1. Zn4Se2STe [I-42m]: PET-OMat-S (machine-learned potential) energy of formation -0.66 eV/atom
2. ordered Y3Sc0.5In0.5N4 [No. 12]: DFT (r2SCAN) energy of formation -1.77 eV/atom
3. ordered Ta0.375Nb0.625N [No. 187], P-6m2 atomic arrangement with 6% mixed pairs: DFT (PBEsol) energy of formation -1.37 eV/atom
4. CH3BCl5NSi [No. 11]: MACE-MPA-0+D3(BJ) (machine-learned potential) energy of formation -0.97 eV/atom
5. ordered Sc0.5Ga0.25Al0.25N [No. 99]: PET-OMat-S (machine-learned potential) energy of formation -1.25 eV/atom
6. Sn4Ge2Se3Te3 [No. 10]: DFT (r2SCAN) energy of formation -0.23 eV/atom
7. VMo5Ge2 [P-4m2]: RPA@r²SCAN energy of formation -0.24 eV/atom
8. ZnGeP2 [No. 160]: DFT (r2SCAN) (remark: doubtful) energy of formation -0.19 eV/atom; vs lab value: ZnGeP2 (I-42d): formation enthalpy = -96.7 kJ/mol, or -0.251 eV/atom
9. In2GaP2As [Cm]: hybrid DFT (HSE06) energy of formation -0.38 eV/atom
10. Ag2BeSiS4 [No. 5], C2 configuration: PET-OMAD-S (machine-learned potential) energy of formation -0.48 eV/atom
11. GaCuPdPt [No. 99]: DFT (PBEsol) energy of formation -0.44 eV/atom
12. Al5Os6Mn [No. 65]: SCAN+rVV10 (remark: doubtful: it includes the strain energy of another functional's geometry) energy of formation -0.53 eV/atom
13. V2MoC [No. 63]: rev-vdW-DF2 energy of formation -0.31 eV/atom
14. Sc4Sb2PS [P4/mmm]: PET-OMAD-S (machine-learned potential) energy of formation -1.29 eV/atom
15. Pt2TaSe3Te3 [No. 8]: DFT-LDA (remark: doubtful: it includes the strain energy of another functional's geometry) energy of formation -0.35 eV/atom
16. Cu3SrO4 [No. 123]: DFT (PBEsol) (remark: doubtful) energy of formation -1.18 eV/atom